Calculated properties

(100) germanium with a 2×1 dimer reconstruction and every dimer atom singly Br-terminated, etch step (*Ge)2(*GeBr)GeBr + H2O(g) → (*Ge)2GeBr(OH) + *GeHBr (H2O breaking the Ge-Ge dimer bond), 1.28 nm² cell / transition-state theory on r2SCAN+rVV10 (remark: this method missed its lab check on barriers) / log10 of the elementary-step rate per free surface site in s⁻¹ from the gas at p = 1 Torr and T = 25 °C -18.4 / log10 of the elementary-step rate per free surface site in s⁻¹ from the gas at p = 1 Torr and T = 250 °C -9.7 / log10 of the elementary-step rate per free surface site in s⁻¹ from the gas at p = 1 Torr and T = 600 °C -4.9 / base-10 logarithm of the first-order rate constant in s⁻¹ for reaction of the adsorbed reactant at 25 °C -15.9 / base-10 logarithm of the first-order rate constant in s⁻¹ for reaction of the adsorbed reactant at 250 °C -3.9 / base-10 logarithm of the first-order rate constant in s⁻¹ for reaction of the adsorbed reactant at 600 °C 2.5
a-SiO<sub>2</sub> slab with a surface OH concentration of 4.1 per nm², reaction O-H* + SiH3Cl → O-SiH3* + HCl (first ligand exchange), 1.45 nm² cell / transition-state theory on RPBE//r2SCAN+rVV10 (remark: r2SCAN+rVV10 missed its lab check on barriers; one patch of a glass that a learned potential made) / common logarithm of the reaction rate in s⁻¹ per open site under 1 Torr of reactant gas at 100 °C -16.4 / common logarithm of the reaction rate in s⁻¹ per open site under 1 Torr of reactant gas at 200 °C -12.7 / common logarithm of the reaction rate in s⁻¹ per open site under 1 Torr of reactant gas at 300 °C -10.3 / common logarithm of the reaction rate in s⁻¹ per open site under 1 Torr of reactant gas at 400 °C -8.6